| Formula | Space group | System | Method | Calculated direct band gap [eV] |
|---|---|---|---|---|
| CuInC2O6 | R-3 | 3 GPa | HSE06 | 2.126 |
| Cu2GaAlO4 | P2/m | - | HSE06 | 3.060 |
| LaBiS3 | P3m1 | - | HSE06@PBE | 2.284 |
| NaGaBr4 | Cmcm | - | LDA | 3.238 |